## V₅BeB₃P₃ in P3m1
r2SCAN+rVV10 results
formation energy per atom: -0.79 eV atom⁻¹

## RbNbB2O6 in Pmn21
r²SCAN results
electron DOS mass: 1.29 m_e
electron effective mass in the lightest direction: 0.79 m_e
maximum directional electron effective mass: 2.23 m_e
splitting between the lowest and next conduction bands at the conduction band minimum: 0.31 eV
DOS effective mass m_d* for holes: 5.53 m_e
effective hole mass m_h* along the direction of smallest mass: 2.01 m_e

## Ba3SiO in R-3
HSE results
density: 4.48 g cm⁻³
formation energy with respect to competing phases: 236 meV/atom

## SbOCl in C2/m
HSE06+D3 results
magnetic moment: 0.00 μB/atom